First-principles data

According to DFT-r2SCAN, an O atom (bonded to 1 In, 1 Ga and 1 Zn; 3.51 Å from the defect) at an O vacancy (charge 0; the missing O was bonded to 1 In and 2 Ga; nearest metals Ga at 1.5 Å, In at 1.9 Å, Ga at 2.7 Å, Zn at 3.2 Å and Zn at 3.3 Å) in underdense amorphous InGaZnO4 of density 4.75 g/cm³ (remark: such values missed their lab check; a learned potential made the glass) has an oxygen-17 quadrupolar coupling C_Q of 5.26 MHz and a quadrupolar asymmetry of 0.12.

According to DFT-r2SCAN, an O atom (bonded to 1 Ga and 2 Zn; 3.43 Å from the defect) at interstitial H (charge -1; as a hydroxyl; nearest metals Zn at 2.2 Å, Ga at 2.3 Å, Zn at 2.5 Å, Zn at 2.6 Å and Zn at 2.7 Å) in amorphous Ga-Zn-O with Ga:Zn = 1:5 (remark: such values missed their lab check; a learned potential made the glass; metals trap two of the electrons, and in HSE06 such forms are almost never as stable as charge +1; includes a lasting rearrangement of the glass) has an oxygen-17 quadrupolar coupling C_Q of 4.07 MHz and a quadrupolar asymmetry of 0.69.